DFT results

Crystal; Space group; Case; Functional; Remark; Formation energy [eV]
Ni5GeAs; No. 123; neutral germanium vacancy (V_Ge), 28-atom host supercell, chemical potentials taken from the elemental phases; DFT-r2SCAN; -; 2.66
Na3POS3; No. 36; neutral phosphorus interstitial (P_i), 32-atom host supercell, chemical potentials taken from the elemental phases; r2SCAN+D3(BJ)-ATM; doubtful: it includes the strain energy of another functional's geometry; 1.71